Simulation summary

[LC-ωPBE-D3(BJ)/SMD//B3LYP-D4] oxidative reaction of H2O2 with the Si–H bond of the silicon model cluster SiH(SiH3)2–H in aqueous medium, stepwise oxidation mechanism, 2 additional explicit waters, etchant concentration 1 mol/L (remark: this method missed its lab check): Gibbs energy of activation at 25 °C taken as the largest increase from the reactants or any preceding minimum = 160.9 kJ mol⁻¹, log10 of the pseudo-first-order Eyring rate constant per bond in s⁻¹ at 25 °C and 1 mol/L etchant = -15.4
[PBE0-D3(BJ)/SMD//B3LYP-D4] neutral Ge–Si bond hydrolysis in Ge(SiH3)(OH)2–SiH3 (SiGe cluster model) in water, microsolvated by 2 additional waters, in pure water, direct adduct-free channel (remark: this method missed its lab check; ωB97M-V's barriers for Ge and SiGe are far above those from measured etch rates): Gibbs energy of activation at 25 °C taken as the largest increase from the reactants or any preceding minimum = 158.4 kJ mol⁻¹, lg(k/s⁻¹) per bond from Eyring theory in pure H2O at 25 °C = -14.9
[LC-ωPBE-D3(BJ)/SMD//B3LYP-D4] Si–N bond cleavage in the silicon oxynitride cluster model Si(OSiH3)(NH2)2-NHSiH3 by H3PO4 together with H3O⁺ in aqueous solution, explicit solvation by 3 extra waters, 1 molar etchant in preassociated form, associative channel, distinct from the lowest channel identified (remark: this method missed its lab check; ωB97M-V's Si-N barriers are far below those from measured etch rates): Gibbs energy of activation at 25 °C taken as the largest increase from the reactants or any preceding minimum = 42.3 kJ mol⁻¹
[ωB97M-V/C-PCM//B3LYP-D4] aqueous hydrolysis of the Si-O bond of Si(OH)3-OPO(OH)2 (a cluster model of phosphosilicate glass) assisted by H3PO4, extra explicit waters: 3, etchant: 1 M, mechanism: associative (remark: this method missed its lab check): Gibbs energy of activation at 25 °C taken as the largest increase from the reactants or any preceding minimum = 58.7 kJ mol⁻¹, log10 of the pseudo-first-order Eyring rate constant per bond in s⁻¹ at 25 °C and 1 mol/L etchant = 2.5
[PBE0-D3(BJ)/SMD//B3LYP-D4] NH3-assisted hydrolysis of the Si–Si bond in the silicon cluster model SiH2(OH)-SiH3 in aqueous solution, extra explicit waters: 3, etchant: 1 M, mechanism: associative (remark: this method missed its lab check): Gibbs energy of activation at 25 °C taken as the largest increase from the reactants or any preceding minimum = 52.7 kJ mol⁻¹, log10 of the pseudo-first-order Eyring rate constant per bond in s⁻¹ at 25 °C and 1 mol/L etchant = 3.6
[ωB97M-V/SMD//B3LYP-D4] the aqueous cleavage of the Si-O bond of Si(OSiH3)F2-OSiH3 (a cluster model of SiO2) by acid hydrolysis with H3O⁺, 1 further explicit water, etchant at 1 mol/L, an alternative to the lowest path found, associative path (remark: this method missed its lab check; with so few waters the barrier may be far off): Gibbs energy of activation at 25 °C taken as the largest increase from the reactants or any preceding minimum = 108.2 kJ mol⁻¹
[ωB97M-V/SMD//B3LYP-D4] the aqueous cleavage of the Si-O bond of Si(OSiH3)F2-OSiH3 (a cluster model of SiO2) by OH⁻, no further explicit waters, etchant at 1 mol/L, associative path (remark: this method missed its lab check; with so few waters the barrier may be far off): Gibbs energy of activation at 25 °C taken as the largest increase from the reactants or any preceding minimum = 71.7 kJ mol⁻¹, log10 of the pseudo-first-order Eyring rate constant per bond in s⁻¹ at 25 °C and 1 mol/L etchant = 0.2
[DLPNO-CCSD(T)/CBS//B3LYP-D4 plus ωB97M-V/SMD solvation] the aqueous cleavage of the Ge-Si bond of GeH3-SiH3 (a cluster model of SiGe) by HF with H3O⁺, 3 further explicit waters, etchant at 1 mol/L, its parts already together, an alternative to the lowest path found, dissociative path (remark: this method missed its lab check; rough, as a constrained structure stands in for a saddle; ωB97M-V's barriers for Ge and SiGe are far above those from measured etch rates): Gibbs energy of activation at 25 °C taken as the largest increase from the reactants or any preceding minimum = 198.9 kJ mol⁻¹
[ωB97M-V/SMD//B3LYP-D4] aqueous cleavage of the Si-O bond of Si(C6H5)(OH)2-OSiH3 (a cluster model of a low-k film or a silane's monolayer) by HF, extra explicit waters: 3, etchant: 1 M, mechanism: associative (remark: this method missed its lab check): Gibbs energy of activation at 25 °C taken as the largest increase from the reactants or any preceding minimum = 52.4 kJ mol⁻¹, log10 of the pseudo-first-order Eyring rate constant per bond in s⁻¹ at 25 °C and 1 mol/L etchant = 3.6, base-10 logarithm of the second-order rate constant per bond in L/(mol·s) from the Eyring equation at 25 °C and infinite dilution = 3.6
[PBE0-D3(BJ)/SMD//B3LYP-D4] W–N bond cleavage in WO2(OH)-NHWO2OH (a cluster model of an oxidized tungsten nitride surface) by HF2⁻ in aqueous solution, pathway other than the lowest located, new ligand first coordinates at the metal center, 3 additional waters treated explicitly, 1 molar etchant (remark: this method missed its lab check; the metal has fewer neighbors than in many solids, so may react far more easily than its film; the metal may hold too few waters; ωB97M-V's barriers on metals are below measured ones; forms with a further bridge, which can be much lower, were left out): Gibbs energy of activation at 25 °C taken as the largest increase from the reactants or any preceding minimum = 26.5 kJ mol⁻¹
[ωB97M-V/SMD//B3LYP-D4] P–O scission by H3PO4(aq) in PO(OH)2-OPO(OH)2 (PSG cluster model), extra explicit waters: 3, etchant: 1 M, mechanism: associative (remark: this method missed its lab check): Gibbs energy of activation at 25 °C taken as the largest increase from the reactants or any preceding minimum = 102.6 kJ mol⁻¹, log10 of the pseudo-first-order Eyring rate constant per bond in s⁻¹ at 25 °C and 1 mol/L etchant = -5.2, base-10 logarithm of the second-order rate constant per bond in L/(mol·s) from the Eyring equation at 25 °C and infinite dilution = -1.4
[r2SCAN-D4/SMD//B3LYP-D4] aqueous cleavage of the Si-H bond of Si-H at a corner of a ten-atom cage cut from silicon and capped with H, as on a (111) face (a cluster model of silicon) by OH⁻ with N(CH3)4⁺, explicit solvation by 3 extra waters, 1 molar etchant in preassociated form, associative channel, distinct from the lowest channel identified (remark: this method missed its lab check): Gibbs energy of activation at 25 °C taken as the largest increase from the reactants or any preceding minimum = 77.4 kJ mol⁻¹
[r2SCAN-D4/SMD//B3LYP-D4] aqueous-phase Si–H scission by HF2⁻ in the SiH(SiH3)2-H cluster model of Si, 1 extra explicit H2O, 1 M etchant, associative mechanism (remark: this method missed its lab check; rough, as its top isn't a saddle; with so few waters the barrier may be far off): Gibbs energy of activation at 25 °C taken as the largest increase from the reactants or any preceding minimum = 73.2 kJ mol⁻¹, log10 of the pseudo-first-order Eyring rate constant per bond in s⁻¹ at 25 °C and 1 mol/L etchant = 0.0
[PBE0-D3(BJ)/SMD//B3LYP-D4] breaking of the Si-Ge bond in a cluster model of SiGe, Si(OH)F2-GeH3, on reaction with HF in the aqueous phase, extra explicit waters: 3, etchant: 1 M, mechanism: associative (remark: this method missed its lab check; ωB97M-V's barriers for Ge and SiGe are far above those from measured etch rates): Gibbs energy of activation at 25 °C taken as the largest increase from the reactants or any preceding minimum = 74.8 kJ mol⁻¹, log10 of the pseudo-first-order Eyring rate constant per bond in s⁻¹ at 25 °C and 1 mol/L etchant = -0.3
[r2SCAN-D4/SMD//B3LYP-D4] the aqueous cleavage of the Ge-Ge bond of Ge(OH)2-Ge on an edge of a ten-atom cage cut from germanium and capped with H, as on a (100) face (a cluster model of germanium) by water, 3 further explicit waters, in pure water, direct path with no adduct (remark: this method missed its lab check; rough, as its top isn't a saddle; ωB97M-V's barriers for Ge and SiGe are far above those from measured etch rates): Gibbs energy of activation at 25 °C taken as the largest increase from the reactants or any preceding minimum = 120.9 kJ mol⁻¹, lg(k/s⁻¹) per bond from Eyring theory in pure H2O at 25 °C = -8.4
[PBE0-D3(BJ)/SMD//B3LYP-D4] solution-phase oxidation by HO2⁻ of the Si–Si linkage in SiH(SiH3)2–SiH3 (a cluster mimicking silicon, with water as solvent), +1 explicit H2O, [etchant] = 1 M, multi-step oxidation mechanism (remark: this method missed its lab check; with so few waters the barrier may be far off): Gibbs energy of activation at 25 °C taken as the largest increase from the reactants or any preceding minimum = 35.0 kJ mol⁻¹, log10 of the pseudo-first-order Eyring rate constant per bond in s⁻¹ at 25 °C and 1 mol/L etchant = 6.7
[r2SCAN-D4/SMD//B3LYP-D4] the aqueous cleavage of the Zr-O bond of ZrF3-OZr(OH)3 (a cluster model of ZrO2) by acid hydrolysis with H3O⁺, 3 further explicit waters, etchant at 1 mol/L, hydrolysis (remark: this method missed its lab check; the metal has fewer neighbors than in many solids, so may react far more easily than its film; the metal may hold too few waters; ωB97M-V's barriers on metals are below measured ones; forms with a further bridge, which can be much lower, were left out): Gibbs energy of activation at 25 °C taken as the largest increase from the reactants or any preceding minimum = 56.4 kJ mol⁻¹, log10 of the pseudo-first-order Eyring rate constant per bond in s⁻¹ at 25 °C and 1 mol/L etchant = 2.9
[ωB97M-V/SMD//B3LYP-D4] solution-phase oxidation by HO2⁻ of the Si–Si linkage in SiHF2–SiH3 (a cluster mimicking silicon, with water as solvent), 3 further explicit waters, etchant at 1 mol/L, a second alternative to the lowest path found, multistep oxidation (remark: this method missed its lab check; rough, as a constrained structure stands in for a saddle): Gibbs energy of activation at 25 °C taken as the largest increase from the reactants or any preceding minimum = 36.3 kJ mol⁻¹
[PBE0-D3(BJ)/SMD//B3LYP-D4] the aqueous oxidation of the Si-H bond of SiH(SiH3)(OH)-H (a cluster model of silicon) by HO2⁻, 3 further explicit waters, etchant at 1 mol/L, multistep oxidation (remark: this method missed its lab check): Gibbs energy of activation at 25 °C taken as the largest increase from the reactants or any preceding minimum = 51.7 kJ mol⁻¹, log10 of the pseudo-first-order Eyring rate constant per bond in s⁻¹ at 25 °C and 1 mol/L etchant = 3.7
[PBE0-D3(BJ)/SMD//B3LYP-D4] F⁻-induced Si–O bond scission in Si(CH3)(OH)2–OSiH3 (low-k SiCOH cluster model) in aqueous solution, extra explicit waters: 4, etchant: 1 M, mechanism: associative (remark: this method missed its lab check): Gibbs energy of activation at 25 °C taken as the largest increase from the reactants or any preceding minimum = 63.3 kJ mol⁻¹, log10 of the pseudo-first-order Eyring rate constant per bond in s⁻¹ at 25 °C and 1 mol/L etchant = 1.7
[r2SCAN-D4/SMD//B3LYP-D4] Si-C scission of Si(OH)3-C2H5 by HF2⁻ in water, modelling a low-k film before or after plasma exposure, 3 additional explicit waters, 1 M etchant, alternative (not the lowest) path, dissociative mechanism (remark: this method missed its lab check; rough, as a constrained structure stands in for a saddle): Gibbs energy of activation at 25 °C taken as the largest increase from the reactants or any preceding minimum = 158.8 kJ mol⁻¹
[PBE0-D3(BJ)/SMD//B3LYP-D4] hydrolytic cleavage of the Si-O bond in aqueous Si(CH3)(OH)2-OSiH3 (a cluster representing a low-k OSG dielectric), +2 explicit H2O, pure H2O, associative (remark: this method missed its lab check): Gibbs energy of activation at 25 °C taken as the largest increase from the reactants or any preceding minimum = 109.5 kJ mol⁻¹, lg(k/s⁻¹) per bond from Eyring theory in pure H2O at 25 °C = -6.4
[r2SCAN-D4/SMD//B3LYP-D4] reaction in which HCl cleaves the Ge–N bond of GeF3-NH2, a model fragment of an oxidised germanium nitride surface, in an aqueous medium, explicit solvation by 3 extra waters, 1 molar etchant in preassociated form, associative channel, distinct from the lowest channel identified (remark: this method missed its lab check): Gibbs energy of activation at 25 °C taken as the largest increase from the reactants or any preceding minimum = 81.6 kJ mol⁻¹
[ωB97M-V/SMD//B3LYP-D4] breaking of the Si-O bond in a cluster model of SiO2, Si(OH)2F-OSiH3, on reaction with HF in the aqueous phase, 1 extra explicit H2O, 1 M etchant, associative mechanism (remark: this method missed its lab check): Gibbs energy of activation at 25 °C taken as the largest increase from the reactants or any preceding minimum = 57.4 kJ mol⁻¹, log10 of the pseudo-first-order Eyring rate constant per bond in s⁻¹ at 25 °C and 1 mol/L etchant = 2.7, base-10 logarithm of the second-order rate constant per bond in L/(mol·s) from the Eyring equation at 25 °C and infinite dilution = 2.7